Computed values

## scandium oxide (Sc₄O) (Cmce)
r2SCAN results
net magnetization: 0.50 Bohr magnetons per atom

## AgSeO₃ (P2₁/m)
r2SCAN+rVV10 results
net magnetization: 0.09 Bohr magnetons per atom

## Cs3CuF7 (P4/mbm)
r2SCAN results
net magnetization: 0.01 Bohr magnetons per atom

## cobalt silicide (Co₂Si) (Pbcm)
r2SCAN results
net magnetization: 0.00 Bohr magnetons per atom

## sodium cobalt aluminum fluoride (NaCo₂AlF₈) (P2/m)
r2SCAN+U results
net magnetization: 0.00 Bohr magnetons per atom

## barium rhodium nitride (Ba₈Rh₂N) (C2/m)
r2SCAN+rVV10 results
net magnetization: 0.05 Bohr magnetons per atom

## titanium iron rhodium boride (Ti₂FeRh₅B₂) (P4/mbm)
r2SCAN results
net magnetization: 0.37 Bohr magnetons per atom
experimental value: saturation moment per atom = 0.23 μB (5 K, at 7 T)

## FeSnF6 (C2/m)
r2SCAN+U results
net magnetization: 0.00 Bohr magnetons per atom

## Ti₄Ni₃Cu intermetallic (P2)
r2SCAN results
net magnetization: 0.08 Bohr magnetons per atom

## lithium calcium palladium fluoride (LiCaPdF₆) (P4₂nm)
r2SCAN results
net magnetization: 0.11 Bohr magnetons per atom

## calcium vanadium oxide (Ca₂VO₃) (Immm)
r2SCAN+U results
net magnetization: 0.00 Bohr magnetons per atom

## nickel germanide (Ni₈Ge) (I4/mmm)
r2SCAN results
net magnetization: 0.46 Bohr magnetons per atom